formula & symmetry & system & method & remark & electron affinity (EA) [eV] \\
\hline
wolframite-type FeO₄W & - & (001) facet, 7.4 Å film & HSE06 & - & 4.68 \\
Hf₄S₈Te₂Zr & - & 2D sheet & WC & - & 5.11 \\
cubic F₆ReSr & Fm3̄m, No. 225 & (001) facet, 13.0 Å film & r2SCAN+rVV10 & - & 3.51 \\
monoclinic As₂O₃ & C2, No. 5 & 2D sheet, 3 layers & rVV10 & - & 2.69 \\
tetragonal K₂NaNbO₄ & I4̄, No. 82 & (100) facet, 11.4 Å film & PBEsol & - & 1.62 \\
rhombohedral ordered Mg₀.₈Zn₀.₂Se & R3m, No. 160 & (112̄0) facet, 6.2 Å film & LDA & - & 3.55 \\
hexagonal La₂NiPdSb₂ & P6̄m2, No. 187 & (112̄0) facet, 4.5 Å film & HSE06 & - & 3.36 \\
monoclinic AsGaInN & Cm, No. 8 & (010) facet, 5.5 Å film & rev-vdW-DF2 & - & 4.60 \\
Hf₃PtS₈ & - & neutral Hf vacancy defect (site 1 of 2) in a sheet, 36-atom cell & PBEsol & - & 4.92 \\
tetragonal ordered Sc₀.₅Al₀.₅N & P4/nmm, No. 129 & (001) facet, 8.4 Å film & optB88-vdW & - & 2.56 \\
Sc3Ga2N5 & Immm & (010) surface, 8.9 Å film & PBEsol & - & 3.33 \\
orthorhombic ordered Hg₀.₅Zn₀.₅S & Pmn2₁, No. 31 & (010) facet, 8.0 Å film & r²SCAN & - & 4.26 \\
orthorhombic SeSnTe & Pnma, No. 62 & (010) facet, 6.0 Å film & PBEsol & - & 4.61 \\
KPZn & - & (112̄0)-oriented film, about 8 Å thick, with Cs for the outermost K & N12 & - & 1.55 \\
orthorhombic Cs₂PdS₂ & Immm, No. 71 & (010) facet, 7.4 Å film & r²SCAN & - & 2.12 \\
tetragonal BeNaP & P4/nmm, No. 129 & (100) facet, 11.2 Å film & vdW-DF3-opt1 & - & 2.53 \\
rhombohedral Bi₂Se₃ & R3̄c, No. 167 & (0001) facet, 6.5 Å film & MS-PBEl & - & 3.80 \\
rhombohedral ordered GaSe₀.₅S₀.₅ & R3m, No. 160 & 2D sheet, 1 layer & HSE06@PBE & doubtful & 3.25 \\
hexagonal Al₃As₂Sb & P6₃mc, No. 186 & (101̄0) facet, 3.6 Å film & LDA & - & 3.46 \\
monoclinic Al₄As₂InSb₃ & Cm, No. 8 & (010) facet, 6.4 Å film & LDA & - & 4.96 \\
monoclinic MnO₄Ti & P2/c, No. 13 & (001) facet, 9.7 Å film & LDA & not the ground state & 6.16 \\
monoclinic AgCd₂GaSe₄ & Cm, No. 8 & (010) facet, 6.3 Å film & HSE03 & - & 3.89 \\
AgO₄VZn & - & (100)-oriented film, about 8 Å thick, with S for the outermost O & r²SCAN & - & 4.89 \\
orthorhombic HNSr & Cmcm, No. 63 & (001) facet, 16.3 Å film & mBEEF & - & 1.35 \\
orthorhombic C₂HfSi & Pmc2₁, No. 26 & (010) facet, 6.2 Å film & LDA & - & 3.89 \\
monoclinic AsBa₂GeN & P2₁/m, No. 11 & (010) facet, 4.2 Å film & PBEsol & - & 2.45 \\
ε-In₂S₃ & - & (112̄0) facet, 13.1 Å film & HSE12s & - & 5.48 \\
Rb2YScS4 & P-3m1 & (11-20) surface, 3.9 Å film & HISS & - & 1.83 \\
RbLiCdS2 & C2/m & (010) surface, 8.4 Å film & r2SCAN+D3(BJ)-ATM & - & 2.46 \\
tetragonal ordered In₀.₄Ga₀.₆P & I4̄m2, No. 119 & (100) facet, 5.9 Å film & HSEsol+SOC & - & 4.71 \\
CdI2-type CaI₂ & - & 2D sheet, 1 layer & LDA & - & 3.19 \\
orthorhombic Ag₂Se & Pnma, No. 62 & (010) facet, 9.6 Å film & HSE06 & - & 4.31 \\